According to r2SCAN meta-GGA, an O atom (bonded to 2 Ga and 1 Zn; 2.18 Å from the defect) at interstitial H (charge +1; as a hydroxyl; nearest metals Zn at 2.4 Å, In at 2.7 Å, Zn at 2.9 Å, Ga at 3.0 Å and Zn at 3.0 Å) in a-InGaZnO$_4$ cooled at a rate of 3 × 10¹² K/s (remark: not checked against measurements; a learned potential made the glass; includes a lasting rearrangement of the glass; without the cell's charged background, about 0.2 eV higher per unit of positive charge; with the core hole its sign may differ) has an O 1s XPS binding energy shift (initial-state approximation) referenced to the mean of all O sites in the defect-free film of 0.21 eV and an O 1s binding energy shift in the initial-state approximation, relative to the same atom without the defect of -0.18 eV.
At the r2SCAN meta-GGA level, an O atom (bonded to 4 In; 2.87 Å from the defect) at an O vacancy holding two H (charge 0; as two H on metals; the missing O was bonded to 3 In; nearest metals In at 1.7 Å, In at 2.3 Å, In at 2.3 Å, In at 3.1 Å and In at 3.6 Å) in amorphous In-Ga-Zn-O (In:Ga:Zn = 10:1:1) (remark: not checked against measurements; a learned potential made the glass; with the core hole its sign may differ) shows an O 1s XPS binding energy shift (initial-state approximation) referenced to the mean of all O sites in the defect-free film of -0.20 eV and an O 1s binding energy shift in the initial-state approximation, relative to the same atom without the defect of -0.04 eV.
At the r2SCAN meta-GGA level, an O atom (bonded to 3 In and 1 Ga; 2.50 Å from the defect) at an O vacancy holding two H (charge 0; as two H on metals; the missing O was bonded to 3 In; nearest metals In at 2.0 Å, In at 2.2 Å, In at 2.3 Å, Ga at 3.0 Å and Zn at 3.1 Å) in amorphous In-Ga-Zn-O (In:Ga:Zn = 4:2:3) (remark: not checked against measurements; a learned potential made the glass; with the core hole its sign may differ) shows an O 1s XPS binding energy shift (initial-state approximation) referenced to the mean of all O sites in the defect-free film of 0.19 eV and an O 1s binding energy shift in the initial-state approximation, relative to the same atom without the defect of -0.17 eV.
At the r2SCAN meta-GGA level, an O atom (bonded to 3 Ga; 3.82 Å from the defect) at an O vacancy (charge +2; the missing O was bonded to 3 Ga; nearest metals Ga at 2.2 Å, Ga at 2.4 Å, Ga at 2.7 Å, Ga at 3.4 Å and Ga at 3.5 Å) in glassy Ga$_2$O$_3$ (remark: not checked against measurements; a learned potential made the glass; without the cell's charged background, about 0.2 eV higher per unit of positive charge; with the core hole its sign may differ) shows an O 1s XPS binding energy shift (initial-state approximation) referenced to the mean of all O sites in the defect-free film of 0.03 eV and an O 1s binding energy shift in the initial-state approximation, relative to the same atom without the defect of 0.04 eV.
At the r2SCAN meta-GGA level, an O atom (bonded to 1 In, 1 Ga and 1 Zn; 3.54 Å from the defect) at an O vacancy (charge 0; the missing O was bonded to 3 In and 1 Zn; nearest metals Zn at 1.7 Å, In at 1.8 Å, In at 2.2 Å, In at 2.6 Å and Zn at 3.5 Å) in amorphous In-Ga-Zn oxide (In:Ga:Zn = 2:1:1) (remark: not checked against measurements; a learned potential made the glass; with the core hole its sign may differ) shows an O 1s XPS binding energy shift (initial-state approximation) referenced to the mean of all O sites in the defect-free film of 0.15 eV and an O 1s binding energy shift in the initial-state approximation, relative to the same atom without the defect of 0.10 eV.
According to r2SCAN meta-GGA, an O atom (bonded to 2 In and 2 Zn; 3.26 Å from the defect) at interstitial H (charge -1; as H on metal; nearest metals Zn at 1.7 Å, In at 2.0 Å, Zn at 2.5 Å, Ga at 3.1 Å and Zn at 3.1 Å) in amorphous In-Ga-Zn-O (In:Ga:Zn = 1:1:2) (remark: not checked against measurements; a learned potential made the glass; usually not the lowest form at this charge; without the cell's charged background, about 0.2 eV higher per unit of positive charge; with the core hole its sign may differ) has an O 1s XPS binding energy shift (initial-state approximation) referenced to the mean of all O sites in the defect-free film of 0.23 eV and an O 1s binding energy shift in the initial-state approximation, relative to the same atom without the defect of 0.05 eV.
At the r2SCAN meta-GGA level, an O atom (bonded to 2 In and 1 Ga; 3.20 Å from the defect) (the higher in shift of 2 such) at an O vacancy (charge 0; the missing O was bonded to 2 In and 1 Ga; nearest metals In at 1.6 Å, In at 1.8 Å, Ga at 2.2 Å, Ga at 3.6 Å and Ga at 3.7 Å) in amorphous In-Ga oxide (In:Ga = 1:1) (remark: not checked against measurements; a learned potential made the glass; with the core hole its sign may differ) shows an O 1s XPS binding energy shift (initial-state approximation) referenced to the mean of all O sites in the defect-free film of -0.33 eV and an O 1s binding energy shift in the initial-state approximation, relative to the same atom without the defect of -0.18 eV.
According to r2SCAN meta-GGA, an O atom (bonded to 1 In and 3 Zn; 2.98 Å from the defect) at an O vacancy (charge 0; the missing O was bonded to 1 In, 1 Ga and 1 Zn; nearest metals Ga at 1.6 Å, Zn at 1.6 Å, In at 2.0 Å, In at 3.5 Å and Ga at 3.6 Å) in amorphous In-Ga-Zn-O (In:Ga:Zn = 2:1:2) (remark: not checked against measurements; a learned potential made the glass; with the core hole its sign may differ) has an O 1s XPS binding energy shift (initial-state approximation) referenced to the mean of all O sites in the defect-free film of -0.32 eV and an O 1s binding energy shift in the initial-state approximation, relative to the same atom without the defect of 0.10 eV.
At the r2SCAN meta-GGA level, an O atom (bonded to 1 In, 1 Ga and 1 Zn; 3.12 Å from the defect) at an O vacancy (charge +2; the missing O was bonded to 2 In, 1 Ga and 1 Zn; nearest metals Ga at 2.1 Å, In at 2.3 Å, Zn at 2.5 Å, In at 2.7 Å and Ga at 3.6 Å) in amorphous In-Ga-Zn-O (In:Ga:Zn = 1:3:2) (remark: not checked against measurements; a learned potential made the glass; includes a lasting rearrangement of the glass; without the cell's charged background, about 0.2 eV higher per unit of positive charge; with the core hole its sign may differ) shows an O 1s XPS binding energy shift (initial-state approximation) referenced to the mean of all O sites in the defect-free film of 0.15 eV and an O 1s binding energy shift in the initial-state approximation, relative to the same atom without the defect of 0.13 eV.
According to r2SCAN meta-GGA, an O atom (bonded to 1 In, 2 Ga and 1 Zn; 3.63 Å from the defect) at interstitial H (charge -1; as a hydroxyl; nearest metals Zn at 2.4 Å, Zn at 2.4 Å, In at 2.7 Å, In at 2.7 Å and Ga at 2.7 Å) in amorphous In-Ga-Zn-O (In:Ga:Zn = 5:1:3) (remark: not checked against measurements; a learned potential made the glass; it may ionize in a larger cell; metals trap two of the electrons, and in HSE06 such forms are almost never as stable as charge +1; without the cell's charged background, about 0.2 eV higher per unit of positive charge; with the core hole its sign may differ) has an O 1s XPS binding energy shift (initial-state approximation) referenced to the mean of all O sites in the defect-free film of 0.80 eV and an O 1s binding energy shift in the initial-state approximation, relative to the same atom without the defect of 0.03 eV.
According to r2SCAN meta-GGA, an O atom (bonded to 1 In and 3 Zn; 3.78 Å from the defect) at an O vacancy holding one H (charge -1; as H on metal; the missing O was bonded to 1 In and 3 Zn; nearest metals Zn at 1.5 Å, Zn at 1.8 Å, In at 2.0 Å, Zn at 2.5 Å and Zn at 3.1 Å) in amorphous In-Zn oxide (In:Zn = 1:3) (remark: not checked against measurements; a learned potential made the glass; it may ionize in a larger cell; metals trap two of the electrons, and in HSE06 such forms are almost never as stable as charge +1; without the cell's charged background, about 0.2 eV higher per unit of positive charge; with the core hole its sign may differ) has an O 1s XPS binding energy shift (initial-state approximation) referenced to the mean of all O sites in the defect-free film of -0.03 eV and an O 1s binding energy shift in the initial-state approximation, relative to the same atom without the defect of 0.01 eV.
According to r2SCAN meta-GGA, an O atom (bonded to 2 In and 1 Ga; 3.58 Å from the defect) at interstitial H (charge -1; as a hydroxyl; nearest metals In at 2.4 Å, In at 2.7 Å, In at 2.7 Å, In at 2.8 Å and In at 3.0 Å) in indium gallium oxide (amorphous, 1 In per 2 Ga) (remark: not checked against measurements; a learned potential made the glass; it may ionize in a larger cell; metals trap two of the electrons, and in HSE06 such forms are almost never as stable as charge +1; includes a lasting rearrangement of the glass; without the cell's charged background, about 0.2 eV higher per unit of positive charge; with the core hole its sign may differ) has an O 1s XPS binding energy shift (initial-state approximation) referenced to the mean of all O sites in the defect-free film of -0.23 eV and an O 1s binding energy shift in the initial-state approximation, relative to the same atom without the defect of 0.10 eV.
At the r2SCAN meta-GGA level, an O atom (neighbours Zn at 1.92 Å (which has 4 O), Zn at 1.95 Å (4 O), In at 2.09 Å (6 O); 3.96 Å from the defect) at an O vacancy (charge 0; the missing O was bonded to 2 In and 2 Zn; nearest metals In at 1.5 Å, Zn at 1.9 Å, In at 2.6 Å, Zn at 3.0 Å and Zn at 3.0 Å) in amorphous In-Zn oxide (In:Zn = 1:2) (remark: not checked against measurements; a learned potential made the glass; with the core hole its sign may differ) shows an O 1s XPS binding energy shift (initial-state approximation) referenced to the mean of all O sites in the defect-free film of -0.63 eV and an O 1s binding energy shift in the initial-state approximation, relative to the same atom without the defect of -0.66 eV.
According to r2SCAN meta-GGA, an O atom (bonded to 3 In and 1 Ga; 3.76 Å from the defect) at an O vacancy (charge 0; the missing O was bonded to 4 In; nearest metals In at 1.9 Å, In at 2.1 Å, In at 2.3 Å, In at 3.0 Å and Ga at 3.2 Å) in indium gallium oxide (amorphous, 3 In per 1 Ga) (remark: not checked against measurements; a learned potential made the glass; it may ionize in a larger cell; with the core hole its sign may differ) has an O 1s XPS binding energy shift (initial-state approximation) referenced to the mean of all O sites in the defect-free film of 0.21 eV and an O 1s binding energy shift in the initial-state approximation, relative to the same atom without the defect of 0.09 eV.
According to r2SCAN meta-GGA, an O atom (bonded to 4 In; 2.33 Å from the defect) at an O vacancy holding two H (charge 0; as two H on metals; the missing O was bonded to 2 In, 1 Ga and 1 Zn; nearest metals In at 1.8 Å, Ga at 2.1 Å, Zn at 2.4 Å, In at 2.4 Å and In at 3.4 Å) in amorphous In-Ga-Zn-O (In:Ga:Zn = 2:3:1) (remark: not checked against measurements; a learned potential made the glass; with the core hole its sign may differ) has an O 1s XPS binding energy shift (initial-state approximation) referenced to the mean of all O sites in the defect-free film of -0.40 eV and an O 1s binding energy shift in the initial-state approximation, relative to the same atom without the defect of 0.02 eV.
At the r2SCAN meta-GGA level, an O atom (neighbours Ga at 1.92 Å (which has 4 O), In at 2.16 Å (5 O), In at 2.17 Å (6 O), In at 2.31 Å (5 O); 1.73 Å from the defect) at an O vacancy holding one H (charge -1; as H on metal; the missing O was bonded to 2 In and 2 Ga; nearest metals In at 2.0 Å, In at 2.3 Å, Ga at 2.3 Å, Ga at 2.3 Å and In at 2.9 Å) in amorphous In-Ga-Zn oxide (In:Ga:Zn = 3:2:1) (remark: not checked against measurements; a learned potential made the glass; it may ionize in a larger cell; metals trap two of the electrons, and in HSE06 such forms are almost never as stable as charge +1; without the cell's charged background, about 0.2 eV higher per unit of positive charge; with the core hole its sign may differ) shows an O 1s XPS binding energy shift (initial-state approximation) referenced to the mean of all O sites in the defect-free film of 0.14 eV and an O 1s binding energy shift in the initial-state approximation, relative to the same atom without the defect of -0.52 eV.
According to r2SCAN meta-GGA, an O atom (bonded to 1 Ga and 3 Zn; 2.92 Å from the defect) at an O vacancy holding two H (charge 0; as two H on metals; the missing O was bonded to 1 Ga and 3 Zn; nearest metals Zn at 2.0 Å, Zn at 2.1 Å, Ga at 2.6 Å, Zn at 2.8 Å and Zn at 3.3 Å) in amorphous In-Ga-Zn-O (In:Ga:Zn = 1:3:6) (remark: not checked against measurements; a learned potential made the glass; with the core hole its sign may differ) has an O 1s XPS binding energy shift (initial-state approximation) referenced to the mean of all O sites in the defect-free film of 0.11 eV and an O 1s binding energy shift in the initial-state approximation, relative to the same atom without the defect of -0.03 eV.
At the r2SCAN meta-GGA level, an O atom (neighbours Zn at 1.92 Å (which has 4 O), Ga at 1.95 Å (5 O), In at 2.19 Å (5 O), In at 2.22 Å (6 O)) in amorphous In-Ga-Zn-O (In:Ga:Zn = 1:2:1) (quenched structure 3, no defects) (remark: not checked against measurements; a learned potential made the glass) shows an O 1s XPS binding energy shift (initial-state approximation) referenced to the mean of all O sites in the defect-free film of -0.27 eV.
According to r2SCAN meta-GGA, an O atom (neighbours Ga at 1.90 Å (which has 4 O), Zn at 1.98 Å (4 O), Zn at 2.05 Å (4 O), Zn at 2.10 Å (4 O); 1.75 Å from the defect) at an O vacancy (charge +2; the missing O was bonded to 2 Ga and 2 Zn; nearest metals Ga at 1.8 Å, Zn at 2.3 Å, Zn at 2.6 Å, Ga at 2.6 Å and Zn at 3.0 Å) in amorphous Ga-Zn oxide (Ga:Zn = 2:1) (remark: not checked against measurements; a learned potential made the glass; includes a lasting rearrangement of the glass; without the cell's charged background, about 0.2 eV higher per unit of positive charge; with the core hole its sign may differ) has an O 1s XPS binding energy shift (initial-state approximation) referenced to the mean of all O sites in the defect-free film of 0.60 eV and an O 1s binding energy shift in the initial-state approximation, relative to the same atom without the defect of 1.83 eV.
At the r2SCAN meta-GGA level, an O atom (bonded to 3 In and 1 Zn; 3.33 Å from the defect) at interstitial H (charge -1; as a hydroxyl; nearest metals In at 2.6 Å, In at 2.6 Å, Ga at 2.7 Å, Zn at 2.8 Å and In at 3.1 Å) in amorphous In-Ga-Zn-O (In:Ga:Zn = 3:1:2) (remark: not checked against measurements; a learned potential made the glass; it may ionize in a larger cell; metals trap two of the electrons, and in HSE06 such forms are almost never as stable as charge +1; without the cell's charged background, about 0.2 eV higher per unit of positive charge; with the core hole its sign may differ) shows an O 1s XPS binding energy shift (initial-state approximation) referenced to the mean of all O sites in the defect-free film of 0.41 eV and an O 1s binding energy shift in the initial-state approximation, relative to the same atom without the defect of 0.18 eV.
According to r2SCAN meta-GGA, an O atom (bonded to 2 In and 2 Zn; 3.28 Å from the defect) at an O vacancy holding one H (charge -1; as H on metal; the missing O was bonded to 1 In and 3 Zn; nearest metals Zn at 1.8 Å, Zn at 2.1 Å, In at 2.2 Å, Zn at 2.4 Å and Zn at 3.3 Å) in indium zinc oxide (amorphous, 1 In per 1 Zn) (remark: not checked against measurements; a learned potential made the glass; it may ionize in a larger cell; metals trap two of the electrons, and in HSE06 such forms are almost never as stable as charge +1; without the cell's charged background, about 0.2 eV higher per unit of positive charge; with the core hole its sign may differ) has an O 1s XPS binding energy shift (initial-state approximation) referenced to the mean of all O sites in the defect-free film of -0.19 eV and an O 1s binding energy shift in the initial-state approximation, relative to the same atom without the defect of 0.08 eV.
According to r2SCAN meta-GGA, an O atom (neighbours Ga at 1.83 Å (which has 5 O), Ga at 1.90 Å (4 O), Zn at 1.99 Å (4 O); 1.79 Å from the defect) at an O vacancy holding one H (charge -1; as H on metal; the missing O was bonded to 2 Ga and 2 Zn; nearest metals Ga at 1.4 Å, Ga at 1.7 Å, Ga at 2.1 Å, Ga at 3.0 Å and Ga at 3.6 Å) in amorphous Ga-Zn oxide (Ga:Zn = 5:1) (remark: not checked against measurements; a learned potential made the glass; metals trap two of the electrons, and in HSE06 such forms are almost never as stable as charge +1; without the cell's charged background, about 0.2 eV higher per unit of positive charge; with the core hole its sign may differ) has an O 1s XPS binding energy shift (initial-state approximation) referenced to the mean of all O sites in the defect-free film of -0.95 eV and an O 1s binding energy shift in the initial-state approximation, relative to the same atom without the defect of -1.05 eV.
At the r2SCAN meta-GGA level, an O atom (bonded to 3 Ga; 3.14 Å from the defect) at an O vacancy (charge +2; the missing O was bonded to 1 In and 2 Ga; nearest metals Ga at 1.7 Å, Ga at 2.1 Å, In at 2.8 Å, Zn at 3.0 Å and Ga at 3.4 Å) in amorphous In-Ga-Zn oxide (In:Ga:Zn = 1:4:1) (remark: not checked against measurements; a learned potential made the glass; without the cell's charged background, about 0.2 eV higher per unit of positive charge; with the core hole its sign may differ) shows an O 1s XPS binding energy shift (initial-state approximation) referenced to the mean of all O sites in the defect-free film of 0.13 eV and an O 1s binding energy shift in the initial-state approximation, relative to the same atom without the defect of -0.34 eV.
At the r2SCAN meta-GGA level, an O atom (bonded to 3 In; 3.08 Å from the defect) at an O vacancy holding one H (charge +1; as H on metal; the missing O was bonded to 3 In; nearest metals In at 2.0 Å, In at 2.2 Å, In at 2.5 Å, In at 3.2 Å and In at 3.7 Å) in glassy In$_2$O$_3$ (remark: not checked against measurements; a learned potential made the glass; without the cell's charged background, about 0.2 eV higher per unit of positive charge; with the core hole its sign may differ) shows an O 1s XPS binding energy shift (initial-state approximation) referenced to the mean of all O sites in the defect-free film of -0.25 eV and an O 1s binding energy shift in the initial-state approximation, relative to the same atom without the defect of -0.14 eV.
At the r2SCAN meta-GGA level, an O atom (bonded to 1 Ga and 3 Zn; 3.47 Å from the defect) at interstitial H (charge -1; as a hydroxyl; nearest metals Ga at 2.4 Å, Zn at 2.5 Å, Zn at 2.5 Å, Zn at 2.6 Å and Zn at 3.0 Å) in gallium zinc oxide (amorphous, 1 Ga per 2 Zn) (remark: not checked against measurements; a learned potential made the glass; it may ionize in a larger cell; metals trap two of the electrons, and in HSE06 such forms are almost never as stable as charge +1; without the cell's charged background, about 0.2 eV higher per unit of positive charge; with the core hole its sign may differ) shows an O 1s XPS binding energy shift (initial-state approximation) referenced to the mean of all O sites in the defect-free film of 0.22 eV and an O 1s binding energy shift in the initial-state approximation, relative to the same atom without the defect of -0.03 eV.
According to r2SCAN meta-GGA, an O atom (bonded to 3 In and 1 Zn; 3.21 Å from the defect) at interstitial H (charge -1; as H on metal; nearest metals In at 1.8 Å, In at 1.9 Å, Zn at 3.1 Å, In at 3.3 Å and Ga at 3.3 Å) in amorphous In-Ga-Zn oxide (In:Ga:Zn = 4:1:1) (remark: not checked against measurements; a learned potential made the glass; usually not the lowest form at this charge; without the cell's charged background, about 0.2 eV higher per unit of positive charge; with the core hole its sign may differ) has an O 1s XPS binding energy shift (initial-state approximation) referenced to the mean of all O sites in the defect-free film of 0.19 eV and an O 1s binding energy shift in the initial-state approximation, relative to the same atom without the defect of -0.38 eV.